| compound | symmetry | case | theory | remark | result |
|---|---|---|---|---|---|
| AuIn2SnBi | #156 | (11-20) surface, 9.0 Å film | HSE06 | doubtful | D(E) averaged from about 0.2 eV below to about 0.2 eV above EF 0.327 states/eV per atom |
| Li3Tl | #225 | substitutional Cd on the Tl site, 1 in 8 | r2SCAN | - | cell length a 6.641 Å; mean distance between the dopant and its 8 nearest neighbours 2.905 Å; volume change per atom 0.047 % |